r²SCAN+rVV10 run on C9H4ClErN2O8 [P-1] finished: electrons per atom (filled shells, N 2p) = 3.7, band centre from the valence band top (filled shells, N 2p) = -4.49 eV, electrons per atom (filled shells, H 1s) = 0.6, band centre from the valence band top (filled shells, H 1s) = -6.52 eV, electrons per atom (filled shells, Cl 3p) = 1.4, band centre from the valence band top (filled shells, Cl 3p) = -9.46 eV
r2SCAN run on YSc2AgO [P4/mmm] finished: absorption of a small sphere in water (400 to 700 nm) = 22 μm²/μm³, absorption of a small sphere in water (700 to 1350 nm) = 6.7 μm²/μm³
r²SCAN+rVV10 run on HgCd5Br12 [C2/m] finished: electrons per atom (filled shells, Hg 5d) = 10, band centre from the valence band top (filled shells, Hg 5d) = -5.39 eV, electrons per atom (filled shells, Cd 4d) = 10, band centre from the valence band top (filled shells, Cd 4d) = -7.10 eV, electrons per atom (filled shells, Br 4p) = 5.6, band centre from the valence band top (filled shells, Br 4p) = -1.52 eV
r²SCAN+rVV10 run on Ba4BiBr3 [Cmmm] finished: absorption of a small sphere in water (400 to 700 nm) = 15 μm²/μm³, absorption of a small sphere in water (700 to 1350 nm) = 28 μm²/μm³
r2SCAN run on TiPtGa2 [Cmcm] finished: electrons per atom (filled shells, Ga 4p) = 2.4, band centre from the Fermi level (filled shells, Ga 4p) = -3.98 eV
r2SCAN run on BaPd3Ga [Cm] finished: states at the Fermi level = 0.37 per eV per atom
r2SCAN run on CsMoHP2O9 [P21/c] finished: distance to the next valence band = 0.00 eV
HSE06 run on K3MnSc3Se8 [R-3m] finished: calculated band gap = 0.48 eV
r²SCAN+rVV10 run on Cs3Na2LaBr9 [P-3m1] finished: volume = 36.8 Å³ per atom
r²SCAN+rVV10 run on Sb4As3Se [Pm] finished: interband ε2 (0.5 eV) = 80, interband ε2 (0.75 eV) = 71, interband ε2 (1 eV) = 61, interband ε2 (1.25 eV) = 58, interband ε2 (1.5 eV) = 57, interband ε2 (2 eV) = 40
HSE06 run on Ba4YNb3O12 [Im-3m] finished: calculated gap of one spin = 4.37 eV
r2SCAN run on Ti2NbNi2Al5 [P4/mbm] finished: calculated band gap = 0.00 eV
r²SCAN+rVV10 shifted to the HSE06 gap run on Cs5BiO4F2 [Amm2] finished: refractive index at long wavelengths = 1.70, electronic permittivity = 2.88, refractive index at 589 nm = 1.74, birefringence at long wavelengths = 0.007, birefringence at 589 nm = 0.009, Abbe number = 23
r2SCAN run on Ti6C5O [C2/m] finished: absorption of a small sphere in water (400 to 700 nm) = 11 μm²/μm³, absorption of a small sphere in water (700 to 1350 nm) = 10 μm²/μm³
r2SCAN run on LaNi9Si3 [C2/m] finished: formation energy = -0.41 eV per atom
r²SCAN+SOC run on AcRh(AsO4)2 [C2/m] finished: valence spin splitting = 0.00 meV, valence spin splitting coefficient α = 0.00 eV Å, conduction spin splitting = 0.00 meV, conduction spin splitting coefficient α = 0.00 eV Å
r2SCAN run on HoRh6Ge4 [P-6m2] finished: mean Bader basin volume (Ho) = 15.6 Å³, mean Bader basin volume (Rh) = 16.6 Å³, mean Bader basin volume (Ge) = 13.2 Å³
r²SCAN+rVV10 shifted to the HSE06 gap run on H2BOF3·H2O [P21/c] finished: onset of direct absorption at 1 per μm = 9.78 eV, calculated onset above band gap = 0.20 eV, onset of direct absorption at 10 per μm = 10.70 eV, direct absorption at 589 nm = 0.00 per μm, efficiency of an ideal solar cell 0.5 μm thick by direct absorption = 0.0 %
r²SCAN+U run on NiF2 (nickel difluoride) [Pbcn] finished: mean spins with what they induce (Ni) = 2 μB
r2SCAN run on KTP-type silver titanyl phosphate finished: electron density of states mass = 11 m_e, effective density of conduction states at 300 K = 8.6e+20 per cm³, distance to the next conduction band = 0.00 eV, hole mass = 8.1 m_e, hole density of states mass = 8.6 m_e, effective density of valence states at 300 K = 6.3e+20 per cm³
r2SCAN run on LaRhPd [Imma] finished: elastic constant (C44) = 50.2 GPa, elastic constant (C55) = 45.8 GPa, elastic constant (C66) = 24.8 GPa
r2SCAN run on Hf6Si2P [P-62m] finished: field gradient Vzz (Si) = 1.90 ×10²¹ V/m², field gradient's asymmetry (Si) = 0.00, field gradient Vzz (P) = -2.72 ×10²¹ V/m², field gradient's asymmetry (P) = 0.00
r2SCAN run on AlRhF6 [R-3] finished: field gradient Vzz (F) = 16.7 ×10²¹ V/m², field gradient's asymmetry (F) = 0.28
r²SCAN+U run on Co2O3 (cobalt sesquioxide) [Pbcn] finished: magnetic moment = 0.00 μB per atom